First-principles data

| formula | symmetry | case | functional | remark | result |
|---|---|---|---|---|---|
| bare Cu2O(111) | - | surface O atom (bonded to H and 3 Cu; donating an H bond to O; 0.2 Å below the adsorbate-free surface's top heavy atom) beside reacted CF3COOH (split into C2F3O2 (on Cu) and H (on O)), coverage 0.81 per nm² | r2SCAN+rVV10 | another termination may be more stable; the surface is metastable, as it has a lower form; includes a rearrangement of the slab; other products may be lower | bond length O-H 1.04 Å; shortest bond length O-Cu 1.84 Å; longest bond length O-Cu 1.89 Å; hydrogen-bond length from H to its acceptor (donated to O) 1.45 Å |
| wurtzite ZnO | P63mc | Pt on Zn's site, in its lowest form at each charge | DD-r2SCAN | not checked against measurements | relaxation volume (charge +1, Fermi level at the valence band top) 8.5 Å³; relaxation volume (charge +1, Fermi level at the conduction band bottom) 11.0 Å³; slope of the formation energy with tensile biaxial strain in the (001) plane (charge +1, Fermi level at the valence band top) -198 meV/%; slope of the formation energy with tensile strain under uniaxial stress along [100] (charge +1, Fermi level at the valence band top, minimum over orientations) -125 meV/%; slope of the formation energy with tensile strain under uniaxial stress along [100] (charge +1, Fermi level at the valence band top, maximum over orientations) -19 meV/% |
| amorphous mixed oxide of indium, gallium and zinc in the atomic proportions 3:1:1 | - | O atom (bonded to 1 In and 2 Ga; 3.76 Å from the defect) at an O vacancy (charge +2; the missing O was bonded to 4 In; nearest metals In at 2.2 Å, In at 2.5 Å, In at 2.6 Å, In at 2.7 Å and In at 3.1 Å) | r2SCAN | not checked against measurements; a learned potential made the glass; without the cell's charged background, about 0.2 eV higher per unit of positive charge; with the core hole its sign may differ | initial-state O 1s binding-energy shift (relative to its element's mean in the defect-free film) 0.30 eV; initial-state O 1s binding-energy shift (relative to the same atom without the defect) 0.06 eV |
| amorphous InZnO_x (In/Zn = 1/2) | - | Zn atom (bonded to 4 O at 1.91 to 2.10 Å), defect-free quenched configuration #4 | LAK on r2SCAN geometries | such values missed their lab check; a learned potential made the glass | quadrupole coupling C_Q of ⁶⁷Zn 21.8 MHz |
| zircon-type ZrSiO4 | - | oxygen monovacancy next to a phosphorus atom occupying a silicon lattice site, charge 0, spin 1/2, about Cs symmetry, nucleus: Si with 4 O at 1.62 to 1.63 Å, 7.3 Å from the atom with the most spin | PBEsol on HSE06 geometries | the isotropic part lacks core polarization | isotropic ²⁹Si hyperfine coupling a -10.4 MHz; axial ²⁹Si hyperfine coupling b (A∥ = a + 2b) -0.59 MHz |
| amorphous InGaO_x (In/Ga = 1/2) | - | O atom (neighbours Ga at 1.91 Å (which has 4 O), Ga at 1.92 Å (4 O), In at 2.26 Å (5 O); 1.64 Å from the defect) at an O vacancy (charge +2; the missing O was bonded to 3 Ga; nearest metals Ga at 1.9 Å, Ga at 2.1 Å, Ga at 2.4 Å, Ga at 3.1 Å and In at 3.3 Å) | HSE06 on r2SCAN geometries | such values missed their lab check; a learned potential made the glass; the sign means little, as η is near 1 | quadrupole coupling C_Q of ¹⁷O 4.96 MHz; field-gradient asymmetry η 0.89 |
| α-cristobalite SiO2(101) with 4.9 single silanols per nm² | - | band of the O-H stretch of OH bonded to Hf and Si (one mode per cell) at the reacting site after the step Hf-O-H* + ZnEt2 → Hf-O-ZnEt* + C2H6 (earlier: HfCl4 binds at O-H and loses Cl as HCl, then H2O replaces the grafted group's Cl with OH, releasing HCl (three times)), 1.6 nm² cell | r2SCAN+rVV10 | such values missed their lab check in r2SCAN+rVV10; the product may have lower forms | harmonic wavenumber 3666 cm-1; anharmonic wavenumber (Morse estimate) 3472 cm-1; harmonic wavenumber with D in place of H 2668 cm-1 |
| HfO2:(Sc,V) in the polar Pca2₁ phase, on 3.12% and 3.12% of cation sites respectively | - | stress-free, one Hf30ScVO64 SQS, monodomain, 1 = long axis, 3 = polarization direction with fluorite as the nonpolar reference | PBEsol | not checked against measurements | elastic constant C11 333 GPa; elastic constant C22 377 GPa; elastic constant C33 376 GPa; elastic constant C23 122 GPa; elastic constant C13 100 GPa; elastic constant C12 125 GPa |
| wurtzite AlN | P63mc | nitrogen monovacancy next to a silicon atom occupying an aluminum lattice site, charge -3, spin 1/2, about Cs symmetry, nucleus: N with 3 Al at 1.80 to 1.82 Å, 2.66 Å from the atom with the most spin, mean of 2 alike | r2SCAN on HSE06 geometries | in a test radical the isotropic part was over 25% off the all-electron value | isotropic ¹⁴N hyperfine coupling a 30.1 MHz; axial ¹⁴N hyperfine coupling b (A∥ = a + 2b) 4.69 MHz |
| aluminum substituted on a Ti site at the CSL interface between C54-type TiSi2(001) and N-terminated wurtzite AlN(000-1) | - | substituting on the most open Ti site, one solute atom per 0.79 nm², matched at 4:9 surface cells, rotated by 0.1°, AlN strained by 2.5% and 1.9%, with a the shortest axis and c the longest | r2SCAN | not checked against measurements; an idealized interface, with no sites tried inside the AlN | segregation energy from a substitutional site in bulk TiSi2 (negative if bound) -1.02 eV |
| tetragonal (P42/nmc) HfO2:Al with Al at a cation-site fraction of 12.5% and compensating V_O at an O-site fraction of 3.12% | - | lattice-matched to the polar phase's (001) plane under +2% biaxial strain, own minimum-energy orientation, cation disorder from a single Hf28Al4O62 SQS | PBEsol | the same calculation in r2SCAN+rVV10 missed its lab check; a more distorted form of the stress-free polar phase is lower; the tetragonal cell is distorted, and is tetragonal only on average | energy relative to the polar Pca21 film -53.2 meV per formula unit |
| La3Rh4Ge4 | Immm | r2SCAN-relaxed structure, a < b < c | HSE06 | - | ballistic conductance per area (across the (111) plane) 0.351 ×10¹⁵ S/m² |